At the PBEsol level, a lone Rh atom adsorbed on F-covered Si(100)-2×1 (two F per dimer, one on each Si atom) (including any reaction with the surface) (remark: the same calculation in r2SCAN+rVV10 missed its lab check; an atom lies within the surface; it reacts with the surface, and a lower structure may well be missing) shows an E$_{bind}$ vs. free atom (> 0 if bound) of 6.14 eV.